{"compound": "Mg1 Sn1 Th1", "space_group": "I4/mmm", "method": "r²SCAN", "density [g/cm³]": 7.63, "energy above competing phases [meV/atom]": -77, "cohesive energy [eV/atom]": 4.17, "states at Fermi level [per eV per atom]": 0.37}
{"compound": "K5Mo3Re8O31", "space_group": "Amm2", "method": "r²SCAN", "remark": "the magnetic order is undecided", "net moment [μB per atom]": 0.0}
{"compound": "BeHF", "space_group": "I-4m2", "method": "r²SCAN", "theoretical band gap [eV]": 6.9}
{"compound": "Ni1 O2 Sr1", "space_group": "Cmcm", "method": "HSE", "net moment [μB per atom]": 0.0}
{"compound": "Fe1 K2 Mn2 S4", "space_group": "Ccce", "method": "GGA-PBE", "largest atomic moment [μB]": 3.21, "magnetisation [T]": 0.00}
{"compound": "B4 Be2 Mo5", "space_group": "Cmmm", "method": "r²SCAN", "net moment [μB per atom]": 0.0}
{"compound": "Ca1 Cu2 S2", "space_group": "P-3m1", "method": "r²SCANh", "theoretical least direct gap [eV]": 2.34, "density [g/cm³]": 4.47, "energy above competing phases [meV/atom]": -2}
{"compound": "Ge5 Mg8 Mn2", "space_group": "I4/m", "method": "r²SCAN+rVV10", "energy of formation [eV per atom]": -0.3}